Computed values

CsLiMgS2 in C2/m
functional: HISS
effective mass of electrons: 0.37 m₀

magnesium selenide in F4̄3m, #216, on the lattice of MgPo
functional: r²SCAN
remark: without LO-TO splitting
maximum zone-center phonon frequency (no LO-TO splitting): 144 cm-1